Calculations on a single nickel adatom at the B-type step edge, with its triangular microfacet, on rhodium (111) with transition-state theory on RPBE with PBEsol's prefactor (remark: the same calculation in r2SCAN+rVV10 missed its lab check on barriers) yield a rate per path of descending the step by a hop (25 °C) of 16000 s⁻¹, a rate per path of descending the step by a hop (100 °C) of 710000 s⁻¹, a rate per path of descending the step by a hop (250 °C) of 5.2e+07 s⁻¹ and a rate per path of descending the step by a hop (400 °C) of 5.6e+08 s⁻¹.
With LAK ΔSCF on r2SCAN geometries, we obtain for an O atom (neighbours Ga at 1.79 Å (which has 4 O), Ga at 1.84 Å (4 O), Ga at 1.93 Å (5 O); 2.23 Å from the defect) at an O vacancy (charge +2; the missing O was bonded to 3 Ga; nearest metals Ga at 2.4 Å, Ga at 2.7 Å, Ga at 2.9 Å, Ga at 3.3 Å and Ga at 3.5 Å) in amorphous mixed oxide of indium, gallium and zinc in the atomic proportions 1:4:1 (remark: not checked against measurements; a learned potential made the glass; without the cell's charged background, about 0.2 eV higher per unit of positive charge) a core-level O 1s binding-energy shift (relative to its element's mean in the defect-free film) of 1.02 eV.
Calculations on a Sc_Si center in 3C-SiC (net spin 0 μB at charge +1 and 1 μB at charge 0) with HISS (remark: the spin is unsure; may be a broken-symmetry spin state; such values missed their lab check) yield a vertical emission energy if radiative (electron capture at charge +1) of 1.94 eV and a vertical photoionization energy (hole release from charge +1) of 0.82 eV.
With RPBE, we obtain for Ir diffusion along the coincidence interface of Rh(111) with Al-terminated α-Al2O3(0001) (matched at 3:1 surface cells, rotated by 30°, Al2O3 strained by -2.2% and -2.2%) (remark: the same calculation in r2SCAN missed its lab check; an idealized interface; the cell's two interfaces act on each other across the thin layer) a migration barrier of the pair of substitutional Ir and a vacancy on Rh sites (along [-101]) of 2.12 eV and a migration barrier of the pair of substitutional Ir and a vacancy on Rh sites (along [1-21]) of 2.12 eV.
Calculations on N(CH3)2(ads) → CH3NCH2(ads) + H(ads) on TaSi2(10-12) (Si termination, Si precoverage 11.8 nm⁻²) (1.53 nm² cell) with rev-vdW-DF2 (remark: not checked against measurements) yield a reaction energy (each species adsorbed separately) of -0.25 eV.
Calculations on vanadium replacing Zr in m-ZrO2 (net spin 0 μB at charge +1 and 1 μB at charge 0) with r2SCAN + one-dimensional multiphonon theory with HSE06 coupling (remark: the host also self-traps holes; depends on where the coupling is taken; such values missed their lab check badly, and real capture can be far faster) yield a direct multiphonon capture cross-section at 300 K (hole capture at charge 0) of 2.7e-16 cm².
With DFT (r2SCAN), we obtain for decohesion between adjacent (101) planes in monoclinic Ga2O3 in #12 (β-gallia-type structure, axes b < c < a, β = 104°, a corrugated cut whose sides interlock by 1.27 Å, with Ga outermost on both sides) (remark: not checked against measurements; this cut was chosen for its relaxed work, and a flat one may break fewer bonds) a rigid work of separation (both faces together, unrelaxed) of 5.74 J/m², a peak traction (in rigid separation) of 44.8 GPa, an opening at the peak traction of 0.45 Å and a rigid work of separation per broken bond of 2.69 eV.
Calculations on methanol adsorbed on clean Ni(100) (coverage 1.04 per nm², intact) with r2SCAN+rVV10 yield a net Bader charge on the adsorbate of 0.02 e, a work function change on adsorption of -1.05 eV and a magnitude of the adsorbate's Hirshfeld spin moment of 0.01 μB.
Calculations on a Se_C center in diamond (C) (net spin 1 μB at charge +1 and 0 μB at charge 0) with DFT (r2SCAN) (remark: such barriers missed their lab check, and real ones can be far lower) yield a Marcus capture barrier (electron capture at charge +1) of 0.38 eV.
Calculations on wurtzite GaN with Gd on 33.3% of the cation sites ((0001) film at -2% biaxial strain, one quasi-random Ga32Gd16N48 cell, uniform polarization reversal through the layered hexagonal structure) with DFT-PBEsol yield a spontaneous polarization (half the charge switched along c) of 117.4 μC/cm².
Calculations on H_i in a-In-Sn-Zn-O (In:Sn:Zn = 3:1:2) (mean over sites) with HSE06 (relaxed in HSE06) (remark: a learned potential made the glass; not checked against measurements; leaves out levels buried in the valence band, so may be too shallow; some of its traps are shallow in r2SCAN, and may ionise in a larger cell) yield a filled Kohn-Sham defect level relative to the conduction band minimum (charge -1, as a hydroxyl beside two trapped electrons) of -0.83 eV.
Calculations on an O atom (of a hydroxyl; neighbours In at 2.26 Å (which has 6 O), In at 2.32 Å (6 O); H at 0.973 Å; 0.97 Å from the defect) at interstitial H (charge +1; as a hydroxyl; nearest metals In at 2.5 Å, Ga at 2.6 Å, In at 2.6 Å, Ga at 2.8 Å and In at 2.8 Å) in indium gallium oxide (amorphous, 2 In per 1 Ga) with DFT (r2SCAN) (remark: such values missed their lab check; a learned potential made the glass) yield a quadrupole coupling C_Q of ¹⁷O of -6.12 MHz and a field-gradient asymmetry η of 0.21.
Calculations on a free-standing 1.81 nm thick (112) film of NbAs in I41md (16 atomic layers, unlike faces with the top one Nb-terminated) with DFT (r2SCAN) (remark: magnetic here, unlike the bulk, perhaps spuriously; the density wasn't fully converged) yield a relaxed interlayer spacing (layers 1 and 2 from the top, negative as they have swapped) of -0.080 Å, a relaxed interlayer spacing (layers 2 and 3 from the top) of 2.054 Å and a relaxed interlayer spacing (layers 3 and 4 from the top) of 0.510 Å.
Calculations on the band of the Si-O stretch of O bonded to Hf and Si (mixed with the Hf-O stretch of O bonded to Hf and Si; one mode per cell) at the reacting site before the step O-Hf(OMe)3* → O-HfH(OMe)2* + H2C=O (earlier: Hf(OMe)4 monomer binds at O-H and loses OMe as MeOH) on α-cristobalite SiO2(101) slab bearing 4.9 single silanols (≡Si-OH) per square nanometer of surface (1.6 nm² cell) with DFT-PBEsol yield a mean length of the stretching bonds of 1.614 Å.
Calculations on a Ga atom (bonded to 4 O; 3.56 Å from the defect) at an O vacancy holding two H (charge 0; as two H on metals; the missing O was bonded to 2 In and 2 Ga; nearest metals Ga at 1.8 Å, In at 2.3 Å, Ga at 2.5 Å, In at 2.6 Å and Ga at 3.5 Å) in amorphous In-Ga oxide (In:Ga = 3:1) with LAK on r2SCAN geometries (remark: such values missed their lab check; a learned potential made the glass) yield a quadrupole coupling C_Q of ⁷¹Ga of 23.0 MHz.
With DFT (r2SCAN), we obtain for Te on P's site next to a vacancy of Ga in zinc-blende GaP in F-43m (in its lowest form at each charge) (remark: not checked against measurements) a relaxation volume (charge -2, Fermi level at the valence band top) of -0.6 Å³, a relaxation volume (charge -2, Fermi level at the conduction band bottom) of 5.5 Å³, a slope of the formation energy with tensile biaxial strain in the (001) plane (charge -2, Fermi level at the valence band top) of 4 meV/%, a slope of the formation energy with tensile strain under uniaxial stress along [110] (charge -2, Fermi level at the valence band top, minimum over orientations) of -9 meV/% and a slope of the formation energy with tensile strain under uniaxial stress along [110] (charge -2, Fermi level at the valence band top, maximum over orientations) of 13 meV/%.